First-principles data

## (0001) surface of 4H-SiC with every top-layer Si capped by a single H, recoil ejection of SiH from the surface, one run with SiH recoiling as a unit at an initial 13.21 eV along the outward normal, bound to the surface by 3 Si–C bonds, its Si starting 1.49 Å below the uppermost atom, 0.98 nm² supercell at 0 K
r2SCAN molecular dynamics results
Δz(SiH, t = 5.9 fs): 0.54 Å
Δz(SiH, t = 12.59 fs): 1.06 Å
Δz(SiH, t = 21.03 fs): 1.54 Å
Δz(SiH, t = 34.53 fs): 2.02 Å
Δz(SiH, t = 54.03 fs): 2.51 Å
Δz(SiH, t = 76.53 fs): 3.01 Å